Q: What does PBEsol give for a CoCuO$_3$(11$\bar{2}$0) slab in No. 148 (7.2 Å thick layer)?
A: The E$_{vac}$ − E$_F$ is 6.07 eV.

Task: estimate the HSE12s result for a cementite-type Cr$_3$C(010) slab (16.5 Å thick layer).
Answer: E$_{vac}$ − E$_F$ 4.41 eV

Task: estimate the LDA result for the (010) surface of SrPt2As2 in P21/c (6.7 Å film).
Answer: E$_{vac}$ − E$_F$ 4.21 eV

Q: What does r2SCAN give for the (110) surface of TiNbO4 in I41md (7.1 Å film)?
A: The E$_{vac}$ − E$_F$ is 4.39 eV.

Q: What does optB88-vdW give for a TiTaCu(100) slab in No. 129 (4.8 Å thick layer)?
A: The E$_{vac}$ − E$_F$ is 3.77 eV.

Q: What does HSE06 give for a (110) film of Sc4PdIn3 (about 9 Å thick (on the ordered crystal's own axes), with Al for the outermost In)?
A: The E$_{vac}$ − E$_F$ is 3.72 eV.

Task: estimate the r2SCAN result for the (001) surface of BiO2 in C2/c (9.3 Å film).
Answer: E$_{vac}$ − E$_F$ 6.64 eV

Task: estimate the r²SCAN+SOC result for a LaPdCuSn$_2$(010) slab in No. 11 (8.9 Å thick layer).
Answer: E$_{vac}$ − E$_F$ 4.08 eV

Q: What does AM05 give for an ordered Ba$_{0.5}$Ca$_{0.5}$CuSi(11$\bar{2}$0) slab in No. 164 (6.1 Å thick layer)?
A: The E$_{vac}$ − E$_F$ is 2.78 eV.

Task: estimate the r²SCAN-L result for a CaAlF$_6$(001) slab in No. 225 (4.0 Å thick layer).
Answer: E$_{vac}$ − E$_F$ 8.83 eV

Q: What does PBEsol give for a LaCoO$_3$(001) slab in No. 62 (10.8 Å thick layer) (remark: doubtful)?
A: The E$_{vac}$ − E$_F$ is 4.92 eV.

Task: estimate the HSE12s result for a WTaAs$_3$(100) slab in No. 12 (5.5 Å thick layer).
Answer: E$_{vac}$ − E$_F$ 5.05 eV

Q: What does vdW-DF2 give for a CrRu$_2$(010) slab in No. 62 (8.0 Å thick layer)?
A: The E$_{vac}$ − E$_F$ is 4.78 eV.

Q: What does vdW-DF-cx give for a Mg$_4$NiAu$_2$(10$\bar{1}$0) slab in No. 166 (6.4 Å thick layer)?
A: The E$_{vac}$ − E$_F$ is 3.30 eV.

Task: estimate the r²SCAN+SOC result for an Au$_2$AgZn(110) slab in No. 123 (4.2 Å thick layer).
Answer: E$_{vac}$ − E$_F$ 4.63 eV

Q: What does HSE06 give for an Ir$_2$Si(100) slab in No. 62 (5.3 Å thick layer)?
A: The E$_{vac}$ − E$_F$ is 5.22 eV.

Q: What does HSE12+SOC give for a thin film exposing the (11$\bar{2}$0) face of LaAgPb (~7 Å thick, outermost Ag replaced by Mg) (remark: doubtful: this k-mesh is coarse for a metal)?
A: The E$_{vac}$ − E$_F$ is 3.59 eV.

Q: What does mBEEF give for a Pt$_2$Ni$_3$Al$_5$(110) slab in No. 10 (10.9 Å thick layer)?
A: The E$_{vac}$ − E$_F$ is 4.67 eV.

Task: estimate the r2SCAN result for an ordered W$_{0.5}$Mo$_{0.5}$Ge$_2$(110) slab in No. 123 (4.7 Å thick layer).
Answer: E$_{vac}$ − E$_F$ 4.62 eV

Q: What does r2SCAN give for a Ti$_4$PtZn(110) slab in No. 123 (8.8 Å thick layer)?
A: The E$_{vac}$ − E$_F$ is 4.23 eV.

Task: estimate the PBEsol result for the (010) surface of Ca5LaN4 in C2/m (5.4 Å film).
Answer: E$_{vac}$ − E$_F$ 2.35 eV

Task: estimate the PBEsol result for a Co$_5$NiCu(11$\bar{2}$0) slab in No. 160 (6.1 Å thick layer).
Answer: E$_{vac}$ − E$_F$ 4.60 eV

Q: What does r²SCAN+rVV10 give for an AlB2-type ScZn$_2$(11$\bar{2}$0) slab (10.7 Å thick layer)?
A: The E$_{vac}$ − E$_F$ is 4.35 eV.

Q: What does r2SCAN give for a CaNi$_2$In$_2$(010) slab in No. 12 (8.0 Å thick layer)?
A: The E$_{vac}$ − E$_F$ is 3.80 eV.

Task: estimate the LDA result for the (100) surface of Ta2NbGa2 in P4/mbm (10.3 Å film).
Answer: E$_{vac}$ − E$_F$ 4.63 eV

Task: estimate the LDA result for a UCuGa(10$\bar{1}$0) slab in No. 194 (15.8 Å thick layer).
Answer: E$_{vac}$ − E$_F$ 4.83 eV

Q: What does PBEsol give for a Nb$_4$InC$_2$Bi(11$\bar{2}$0) slab in No. 187 (4.9 Å thick layer)?
A: The E$_{vac}$ − E$_F$ is 3.95 eV.

Q: What does HSE06 give for a Ta$_4$Ga$_2$N(100) slab in No. 55 (3.6 Å thick layer)?
A: The E$_{vac}$ − E$_F$ is 4.15 eV.

Q: What does HSE06 give for the (11-20) surface of Ti2PtAgAl2 in P-6m2 (8.8 Å film)?
A: The E$_{vac}$ − E$_F$ is 4.75 eV.

Q: What does HSE06 give for a PdCu$_4$Zn$_5$(110) slab in No. 123 (6.3 Å thick layer) (remark: doubtful: the cells may differ in a second way, such as a distortion that only some of them made, so their differences needn't come from the stated change)?
A: The E$_{vac}$ − E$_F$ is 4.58 eV.

Task: estimate the r2SCAN result for a thin film exposing the (001) face of Ti$_2$Rh$_3$ (~8 Å thick, outermost Rh replaced by Ir).
Answer: E$_{vac}$ − E$_F$ 4.67 eV

Task: estimate the HSE12s result for a TaNb$_2$Mo$_3$(010) slab in No. 38 (9.6 Å thick layer).
Answer: E$_{vac}$ − E$_F$ 3.65 eV